formula & case & functional & net rise of the SiCl over the first 124.09 fs [Å] \\
\hline
H-covered Si(111) (one H on each first-layer Si) after incorporating 0.9 HCl units per nm² of surface & recoil ejection of SiCl from the surface, individual trajectory after a 9.623 eV surface-normal kick toward the vacuum on SiCl as a whole, linked to the slab by 3 Si–Si bonds, its Si located 2.24 Å below the uppermost atom, 1.15 nm² cell at 0 K & r2SCAN molecular dynamics & 3.52 \\